ordered ZrSe0.75S0.25 [I4mm, tetragonal] was studied in RPA@r²SCAN, where its E_form equals -1.43 eV per atom.
A neutral Li interstitial in CdZn7S6Se2 [P3m1] (48-atom cell, from the pure elements) was studied in r²SCAN+D4, where its formation energy E_f equals 0.98 eV.